Compound & Symmetry & System & Theory & Remark & Largest moment on an atom in PBEsol [μB] \\
\hline
DyFeSi & P4/nmm & compare: mixture & DFT (PBEsol) & 4f moments left out & 0.00 \\